Computed values

At the r²SCAN with HSE06 band edges level, a Mo monovacancy (V_Mo) in LiTlNd2Mo4O16 (C2/c) (site 8f at 0.01 0.25 0.65) (remark: 4f levels left out) shows a double acceptor level (-1/-2) above Ev of 1.76 eV, a double acceptor level (-1/-2) below Ec of 2.06 eV, a triple acceptor level (-2/-3) above Ev of 1.99 eV and a triple acceptor level (-2/-3) below Ec of 1.82 eV.
According to r²SCAN with HSE06 band edges, interstitial N (N_i) in zinc-blende Ge0.5Si0.5 has a donor level (+1/0) above Ev of 0.36 eV, a donor level (+1/0) below Ec of 0.74 eV, an acceptor level (0/-1) above Ev of 0.61 eV and an acceptor level (0/-1) below Ec of 0.48 eV.
At the HSE06 level, the complex formed by a Si-on-C antisite and a Si-on-C antisite (Si_C–Si_C) in 4H-silicon carbide shows a double donor level (+2/+1) above Ev of 0.72 eV, a double donor level (+2/+1) below Ec of 2.42 eV, a donor level (+1/0) above Ev of 1.11 eV and a donor level (+1/0) below Ec of 2.03 eV.
According to PBE0, F on O's site next to Zr on Y's site in cubic Y2O3 (Ia-3) has a double donor level (+2/+1) above Ev of 4.91 eV, a donor level (+1/0) above Ev of 5.11 eV, an acceptor level (0/-1) above Ev of 5.66 eV and a double acceptor level (-1/-2) above Ev of 5.92 eV.
At the r2SCAN level, the complex formed by substitutional Ga on the Zr site and substitutional Mg on the Zr site (Ga_Zr–Mg_Zr) in monoclinic zirconia (remark: the host may rearrange around Ga_Zr–Mg_Zr(-1)) shows a transition level (-1/-3) above Ev of 1.06 eV.
According to PBE0, a La monovacancy (V_La) in hexagonal lanthanum oxide (P-3m1) (remark: the host may rearrange around v_La(-1)) has a transition level (-1/-3) above Ev of 1.91 eV.
At the r²SCAN+rVV10 with HSE06 band edges level, interstitial H in tetradymite-type Sb2Te2Se (R-3m) shows a donor level (+1/0) above Ev of 0.34 eV and a donor level (+1/0) below Ec of 0.00 eV.
At the r2SCAN level, the complex formed by a N monovacancy and interstitial H (V_N–H_i) in 2H-aluminum nitride (remark: the atom fills the vacancy) shows a transition level (+2/0) above Ev of 2.62 eV.